At the PBE0-D3(BJ)/SMD//B3LYP-D4 level, HF attack on the [BF3-OH]⁻ ion in water with cleavage of its B-O bond (1 M etchant, +3 explicit H2O, direct reaction, no adduct formed) (remark: this method missed its lab check) shows a Gibbs energy of the reactant complex relative to the separated reactants (25 °C) of 12.5 kJ/mol, a Gibbs energy of the transition state relative to the separated reactants (B-F forms and B-O breaks, 25 °C) of 117.2 kJ/mol and a Gibbs energy of the product complex relative to the separated reactants (25 °C) of -4.3 kJ/mol.
According to DLPNO-CCSD(T)/CBS//B3LYP-D4 plus ωB97M-V/SMD solvation, the aqueous reaction between the OH⁻ anion and SiH(SiH3)2-H (a cluster analogue of silicon) that breaks the Si–H bond (3 additional explicit water molecules, 1 M etchant, associative mechanism) (remark: this method missed its lab check) has a Gibbs energy of the reactant complex relative to the separated reactants (25 °C) of 32.3 kJ/mol, a Gibbs energy of the first transition state relative to the separated reactants (Si-O forms, 25 °C) of 51.9 kJ/mol, a Gibbs energy of the first intermediate relative to the separated reactants (adduct, 25 °C) of 40.9 kJ/mol, a Gibbs energy of the second transition state relative to the separated reactants (Si-H breaks, 25 °C) of 76.2 kJ/mol, a Gibbs energy of the second intermediate relative to the separated reactants (with the bond broken and a new group on the center, 25 °C) of 67.5 kJ/mol and a Gibbs energy of the product complex relative to the separated reactants (25 °C) of -60.4 kJ/mol.
According to ωB97M-V/SMD//B3LYP-D4, the aqueous cleavage of the Si-N bond of Si(OH)2F-NHSiH3 (a cluster model of silicon nitride) by HF (3 further explicit waters, etchant at 1 mol/L, associative path) (remark: this method missed its lab check) has a Gibbs energy of the reactant complex relative to the separated reactants (25 °C) of 20.0 kJ/mol, a Gibbs energy of the first transition state relative to the separated reactants (Si-F forms and 2 H transfers, 25 °C) of 40.9 kJ/mol, a Gibbs energy of the first intermediate relative to the separated reactants (adduct, 25 °C) of 18.0 kJ/mol, a Gibbs energy of the second transition state relative to the separated reactants (H transfer, 25 °C) of 21.7 kJ/mol, a Gibbs energy of the second intermediate relative to the separated reactants (adduct, 25 °C) of -16.7 kJ/mol and a Gibbs energy of the third transition state relative to the separated reactants (Si-N breaks, 25 °C) of -7.2 kJ/mol.
At the PBE0-D3(BJ)/SMD//B3LYP-D4 level, the aqueous cleavage of the Si-H bond of Si(OH)-H on an edge of a ten-atom cage cut from silicon and capped with H, as on a (100) face (a cluster model of silicon) by water (model with 3 extra explicit waters, reacting associatively in pure water) (remark: this method missed its lab check) shows a Gibbs energy of the reactant complex relative to the separated reactants (25 °C) of 4.7 kJ/mol, a Gibbs energy of the intermediate relative to the separated reactants (adduct, 25 °C) of 80.5 kJ/mol, a Gibbs energy of the second transition state relative to the separated reactants (Si-H breaks and 2 H transfers, 25 °C) of 93.6 kJ/mol and a Gibbs energy of the product complex relative to the separated reactants (25 °C) of -57.6 kJ/mol.
At the r2SCAN-D4/SMD//B3LYP-D4 level, the GeH3-SnH3 + H2O2 reaction in water (Ge–Sn bond oxidation, cluster model of GeSn) (concerted oxidation with 3 additional explicit waters, etchant concentration 1 mol L⁻¹) (remark: this method missed its lab check) shows a Gibbs energy of the reactant complex relative to the separated reactants (25 °C) of 27.8 kJ/mol, a Gibbs energy of the transition state relative to the separated reactants (Ge-O forms, Sn-O forms, Ge-Sn breaks and O-O breaks, 25 °C) of 119.5 kJ/mol and a Gibbs energy of the product complex relative to the separated reactants (25 °C) of -311.8 kJ/mol.
According to ωB97M-V/SMD//B3LYP-D4, Si-O bond breaking by HF(aq) in SiO2 modeled as a Si(OH)3-OSiH3 cluster (4 additional explicit water molecules, 1 M etchant, associative mechanism) (remark: this method missed its lab check) has a Gibbs energy of the reactant complex relative to the separated reactants (25 °C) of 19.9 kJ/mol, a Gibbs energy of the first transition state relative to the separated reactants (Si-F forms, 25 °C) of 58.1 kJ/mol, a Gibbs energy of the first intermediate relative to the separated reactants (adduct, 25 °C) of 41.4 kJ/mol, a Gibbs energy of the second intermediate relative to the separated reactants (adduct, 25 °C) of 39.6 kJ/mol and a Gibbs energy of the product complex relative to the separated reactants (25 °C) of 12.5 kJ/mol.
At the r2SCAN-D4/SMD//B3LYP-D4 level, the aqueous cleavage of the Si-N bond of Si(NHSiH3)2(OH)-NHSiH3 (a cluster model of silicon nitride) by water (helped by NH3) (3 further explicit waters, etchant at 1 mol/L, associative path) (remark: this method missed its lab check) shows a Gibbs energy of the reactant complex relative to the separated reactants (25 °C) of 9.6 kJ/mol, a Gibbs energy of the first transition state relative to the separated reactants (Si-O forms, 25 °C) of 56.3 kJ/mol, a Gibbs energy of the first intermediate relative to the separated reactants (adduct, 25 °C) of 51.7 kJ/mol, a Gibbs energy of the second transition state relative to the separated reactants (H transfer, 25 °C) of 51.1 kJ/mol, a Gibbs energy of the second intermediate relative to the separated reactants (adduct, 25 °C) of 52.1 kJ/mol and a Gibbs energy of the third transition state relative to the separated reactants (H transfer, 25 °C) of 56.2 kJ/mol.
According to LC-ωPBE-D3(BJ)/SMD//B3LYP-D4, acid hydrolysis of the Si–C bond in the low-k organosilicate cluster model SiF3-CH3 by aqueous H3O⁺ (no further explicit waters, etchant at 1 mol/L, direct path with no adduct) (remark: this method missed its lab check; with so few waters the separated reactants lie too high, so the etchant seems too reactive) has a Gibbs energy of the reactant complex relative to the separated reactants (25 °C) of 27.3 kJ/mol, a Gibbs energy of the transition state relative to the separated reactants (Si-O forms, Si-C breaks and H transfer, 25 °C) of 187.5 kJ/mol and a Gibbs energy of the product complex relative to the separated reactants (25 °C) of 50.1 kJ/mol.
At the ωB97M-V/SMD//B3LYP-D4 level, the aqueous cleavage of the Si-F bond of Si(OSiH3)3-F (a cluster model of fluorinated SiO2) by NH3 (3 additional explicit water molecules, 1 M etchant, associative mechanism) (remark: this method missed its lab check) shows a Gibbs energy of the reactant complex relative to the separated reactants (25 °C) of 34.2 kJ/mol, a Gibbs energy of the first transition state relative to the separated reactants (Si-N forms, 25 °C) of 55.0 kJ/mol, a Gibbs energy of the intermediate relative to the separated reactants (adduct, 25 °C) of 27.9 kJ/mol, a Gibbs energy of the second transition state relative to the separated reactants (Si-F breaks, 25 °C) of 88.9 kJ/mol and a Gibbs energy of the product complex relative to the separated reactants (25 °C) of 66.4 kJ/mol.
According to PBE0-D3(BJ)/SMD//B3LYP-D4, the aqueous cleavage of the Ga-N bond of [Ga(OH)3-NH2]⁻ (a cluster model of GaN in an alkali) by HF with H3O⁺ (explicit solvation by 3 extra waters, 1 molar etchant in preassociated form, bond from metal to entering group formed first) (remark: this method missed its lab check; includes the metal's uptake of water; the metal may hold too few waters) has a Gibbs energy of the reactant complex relative to the separated reactants (25 °C) of -123.8 kJ/mol, a Gibbs energy of the first transition state relative to the separated reactants (Ga-F forms, 25 °C) of -104.7 kJ/mol, a Gibbs energy of the intermediate relative to the separated reactants (with the bond whole and a new group other than water on the metal, 25 °C) of -141.1 kJ/mol, a Gibbs energy of the second transition state relative to the separated reactants (Ga-N breaks, 25 °C) of -101.6 kJ/mol and a Gibbs energy of the product complex relative to the separated reactants (25 °C) of -144.5 kJ/mol.
According to r2SCAN-D4/SMD//B3LYP-D4, the wet-etch step in which aqueous OH⁻ breaks the Si-O bond of the SiO2 cluster model Si(OH)2F-OSiH3 (2 additional explicit water molecules, 1 M etchant, associative mechanism) (remark: this method missed its lab check) has a Gibbs energy of the reactant complex relative to the separated reactants (25 °C) of -39.8 kJ/mol, a Gibbs energy of the first transition state relative to the separated reactants (Si-O forms, 25 °C) of 12.8 kJ/mol, a Gibbs energy of the intermediate relative to the separated reactants (adduct, 25 °C) of -37.7 kJ/mol, a Gibbs energy of the second transition state relative to the separated reactants (Si-O breaks, 25 °C) of -12.2 kJ/mol and a Gibbs energy of the product complex relative to the separated reactants (25 °C) of -42.7 kJ/mol.
At the ωB97M-V/C-PCM//B3LYP-D4 level, the cleavage of the Si-N bond in Si(NH2)2F-NHSiH3 (a Si3N4 model cluster) by aqueous F⁻ (3 additional explicit water molecules, 1 M etchant, associative mechanism) (remark: this method missed its lab check) shows a Gibbs energy of the reactant complex relative to the separated reactants (25 °C) of 31.5 kJ/mol, a Gibbs energy of the first transition state relative to the separated reactants (Si-O forms and H transfer, 25 °C) of 71.0 kJ/mol, a Gibbs energy of the first intermediate relative to the separated reactants (adduct, 25 °C) of 46.4 kJ/mol, a Gibbs energy of the second transition state relative to the separated reactants (2 H transfers, 25 °C) of 58.1 kJ/mol, a Gibbs energy of the second intermediate relative to the separated reactants (adduct, 25 °C) of -1.3 kJ/mol and a Gibbs energy of the third transition state relative to the separated reactants (Si-F forms, 25 °C) of 67.3 kJ/mol.
According to PBE0-D3(BJ)/SMD//B3LYP-D4, the aqueous cleavage of the Si-O bond of Si(NHSiH3)(OSiH3)(OH)-OSiH3 (a cluster model of silicon oxynitride) by H3PO4 (3 further explicit waters, etchant at 1 mol/L, associative path) (remark: this method missed its lab check) has a Gibbs energy of the reactant complex relative to the separated reactants (25 °C) of 23.7 kJ/mol, a Gibbs energy of the first intermediate relative to the separated reactants (adduct, 25 °C) of 0.3 kJ/mol, a Gibbs energy of the second intermediate relative to the separated reactants (adduct, 25 °C) of 55.2 kJ/mol, a Gibbs energy of the third transition state relative to the separated reactants (Si-O breaks, 25 °C) of 64.4 kJ/mol and a Gibbs energy of the product complex relative to the separated reactants (25 °C) of 20.1 kJ/mol.
At the PBE0-D3(BJ)/SMD//B3LYP-D4 level, Si-O bond breaking by H3PO4(aq) in SiO2 modeled as a Si(OSiH3)2(OH)-OH cluster (3 additional explicit water molecules, 1 M etchant, associative mechanism) (remark: this method missed its lab check) shows a Gibbs energy of the reactant complex relative to the separated reactants (25 °C) of 8.8 kJ/mol, a Gibbs energy of the first transition state relative to the separated reactants (Si-O forms, 25 °C) of 50.7 kJ/mol, a Gibbs energy of the first intermediate relative to the separated reactants (adduct, 25 °C) of 41.4 kJ/mol, a Gibbs energy of the second intermediate relative to the separated reactants (adduct, 25 °C) of 58.2 kJ/mol, a Gibbs energy of the third transition state relative to the separated reactants (Si-O breaks, 25 °C) of 61.6 kJ/mol and a Gibbs energy of the product complex relative to the separated reactants (25 °C) of 13.4 kJ/mol.
At the LC-ωPBE-D3(BJ)/SMD//B3LYP-D4 level, the reaction in water of the H2F3⁻ anion with the silicon nitride model compound SiF3-N(SiH3)2 to break the Si–N bond (3 additional explicit water molecules, 1 M etchant, associative mechanism) (remark: this method missed its lab check) shows a Gibbs energy of the reactant complex relative to the separated reactants (25 °C) of 35.1 kJ/mol, a Gibbs energy of the first transition state relative to the separated reactants (Si-F forms, 25 °C) of 36.6 kJ/mol, a Gibbs energy of the first intermediate relative to the separated reactants (adduct, 25 °C) of -12.2 kJ/mol, a Gibbs energy of the second transition state relative to the separated reactants (Si-F forms and H transfer, 25 °C) of 18.1 kJ/mol, a Gibbs energy of the second intermediate relative to the separated reactants (adduct, 25 °C) of -1.0 kJ/mol and a Gibbs energy of the third transition state relative to the separated reactants (3 H transfers, 25 °C) of 10.6 kJ/mol.
At the PBE0-D3(BJ)/SMD//B3LYP-D4 level, Si–H bond scission by HF(aq) in the Si(GeH3)2(OH)–H cluster model of SiGe (3 additional explicit water molecules, 1 M etchant, associative mechanism) (remark: this method missed its lab check) shows a Gibbs energy of the reactant complex relative to the separated reactants (25 °C) of 11.8 kJ/mol, a Gibbs energy of the first transition state relative to the separated reactants (Si-F forms and 2 H transfers, 25 °C) of 58.0 kJ/mol, a Gibbs energy of the intermediate relative to the separated reactants (adduct, 25 °C) of 54.8 kJ/mol, a Gibbs energy of the second transition state relative to the separated reactants (Si-H breaks and H transfer, 25 °C) of 63.3 kJ/mol and a Gibbs energy of the product complex relative to the separated reactants (25 °C) of -61.3 kJ/mol.
At the LC-ωPBE-D3(BJ)/SMD//B3LYP-D4 level, Ge–Ge oxidation by H2O2(aq) in the GeH(GeH3)(OH)-GeH3 cluster model of Ge (3 additional explicit water molecules, 1 M etchant, stepwise oxidation) (remark: this method missed its lab check) shows a Gibbs energy of the reactant complex relative to the separated reactants (25 °C) of 22.1 kJ/mol, a Gibbs energy of the first transition state relative to the separated reactants (Ge-O forms and 2 H transfers, 25 °C) of 108.6 kJ/mol, a Gibbs energy of the intermediate relative to the separated reactants (adduct, 25 °C) of 99.0 kJ/mol, a Gibbs energy of the second transition state relative to the separated reactants (Ge-O forms, Ge-Ge breaks and O-O breaks, 25 °C) of 173.1 kJ/mol and a Gibbs energy of the product complex relative to the separated reactants (25 °C) of -354.5 kJ/mol.
According to LC-ωPBE-D3(BJ)/SMD//B3LYP-D4, the aqueous cleavage of the Si-N bond of Si(NH2)-NH at a corner of the cage Si4(NH)6, whose other corners bear H (a cluster model of silicon nitride) by HF with H3O⁺ (3 further explicit waters, etchant at 1 mol/L, its parts already together, direct path with no adduct) (remark: this method missed its lab check) has a Gibbs energy of the reactant complex relative to the separated reactants (25 °C) of -36.7 kJ/mol, a Gibbs energy of the transition state relative to the separated reactants (Si-F forms, Si-N breaks and 2 H transfers, 25 °C) of -20.6 kJ/mol and a Gibbs energy of the product complex relative to the separated reactants (25 °C) of -182.1 kJ/mol.
According to r2SCAN-D4/SMD//B3LYP-D4, the aqueous cleavage of the Al-O bond of [Al(OH)3-OSi(OH)3]⁻ (a cluster model of a silicate of Al) by acid hydrolysis with H3O⁺ (3 more waters included explicitly, 1 mol dm⁻³ etchant, proceeds by hydrolysis) (remark: this method missed its lab check; includes the metal's uptake of water; the metal may hold too few waters; forms with a further bridge, which can be much lower, were left out) has a Gibbs energy of the reactant complex relative to the separated reactants (25 °C) of -28.8 kJ/mol, a Gibbs energy of the transition state relative to the separated reactants (Al-O breaks, 25 °C) of 15.1 kJ/mol and a Gibbs energy of the product complex relative to the separated reactants (25 °C) of -8.2 kJ/mol.
According to r2SCAN-D4/SMD//B3LYP-D4, the aqueous oxidation of the Si-Si bond of SiH3-SiH3 (a cluster model of silicon) by H2O2 with H3O⁺ (3 more explicit waters, c(etchant) = 1 mol/L, etchant preassembled, oxidation in one step) (remark: this method missed its lab check) has a Gibbs energy of the reactant complex relative to the separated reactants (25 °C) of 27.8 kJ/mol, a Gibbs energy of the transition state relative to the separated reactants (2 Si-O bonds form, Si-Si breaks, O-O breaks and 3 H transfers, 25 °C) of 82.5 kJ/mol and a Gibbs energy of the product complex relative to the separated reactants (25 °C) of -476.8 kJ/mol.
At the ωB97M-V/SMD//B3LYP-D4 level, the aqueous-phase reaction of NH2O⁻ with SiH2(SiH3)-SiH3 (Si cluster model) that breaks the Si-Si bond (3 additional explicit water molecules, 1 M etchant, associative mechanism) (remark: this method missed its lab check) shows a Gibbs energy of the reactant complex relative to the separated reactants (25 °C) of 20.6 kJ/mol, a Gibbs energy of the first transition state relative to the separated reactants (Si-O forms, 25 °C) of 23.0 kJ/mol, a Gibbs energy of the first intermediate relative to the separated reactants (adduct, 25 °C) of 7.2 kJ/mol, a Gibbs energy of the second transition state relative to the separated reactants (Si-Si breaks, 25 °C) of 37.1 kJ/mol, a Gibbs energy of the second intermediate relative to the separated reactants (with the bond broken and a new group on the center, 25 °C) of 35.9 kJ/mol and a Gibbs energy of the third transition state relative to the separated reactants (H transfer, 25 °C) of 62.6 kJ/mol.
According to LC-ωPBE-D3(BJ)/SMD//B3LYP-D4, the aqueous cleavage of the Si-N bond of Si(OH)2-NH in the ring Si(OH)2NH(SiH2NH)2 (a cluster model of silicon nitride) by water (direct mechanism in pure water, no adduct, 3 extra explicit H2O) (remark: this method missed its lab check) has a Gibbs energy of the reactant complex relative to the separated reactants (25 °C) of 10.7 kJ/mol, a Gibbs energy of the transition state relative to the separated reactants (Si-O forms, Si-N breaks and 3 H transfers, 25 °C) of 94.7 kJ/mol and a Gibbs energy of the product complex relative to the separated reactants (25 °C) of -20.4 kJ/mol.
According to LC-ωPBE-D3(BJ)/SMD//B3LYP-D4, water attack on cluster-modeled In2O3 (InF2(H2O)-OIn(OH)2(H2O)) with In-O bond rupture in aqueous solution (microsolvated by 3 additional waters, hydrolysis in pure water) (remark: this method missed its lab check; includes the metal's uptake of water; the metal may hold too few waters; forms with a further bridge, which can be much lower, were left out) has a Gibbs energy of the reactant complex relative to the separated reactants (25 °C) of -51.1 kJ/mol, a Gibbs energy of the transition state relative to the separated reactants (In-O breaks, 25 °C) of -2.7 kJ/mol and a Gibbs energy of the product complex relative to the separated reactants (25 °C) of -30.0 kJ/mol.
According to PBE0-D3(BJ)/SMD//B3LYP-D4, Si–Si bond cleavage in the SiGe cluster model SiH(GeH3)2-SiH3 by OH⁻ in aqueous solution (3 additional explicit water molecules, 1 M etchant, associative mechanism) (remark: this method missed its lab check) has a Gibbs energy of the reactant complex relative to the separated reactants (25 °C) of 31.2 kJ/mol, a Gibbs energy of the first transition state relative to the separated reactants (Si-O forms, 25 °C) of 57.1 kJ/mol, a Gibbs energy of the first intermediate relative to the separated reactants (adduct, 25 °C) of 32.9 kJ/mol, a Gibbs energy of the second transition state relative to the separated reactants (Si-Si breaks, 25 °C) of 68.6 kJ/mol, a Gibbs energy of the second intermediate relative to the separated reactants (with the bond broken and a new group on the center, 25 °C) of 52.8 kJ/mol and a Gibbs energy of the product complex relative to the separated reactants (25 °C) of -34.7 kJ/mol.